Simulation summary

formula  case  functional  remark  minimum bond length from adsorbed-species cobalt to surface silicon [angstrom]  shortest Co-Co bond length at the adsorbate/surface interface [angstrom]  minimum bond length from adsorbed-species carbon to surface cobalt [angstrom]  minimum bond length from adsorbed-species carbon to surface silicon [angstrom]  maximum Co-C bond length within the adsorbate [angstrom]  maximum C-C bond length within the adsorbate [angstrom]
Co(CH2CHCH2)(CO)2 adsorbed on Co/Si-terminated CoSi(100) precovered with 3.8 CO per nm²  1.56 nm² cell  rev-vdW-DF2  an adsorbed state may be short-lived  2.24  2.56  1.87  2.18  2.07  1.48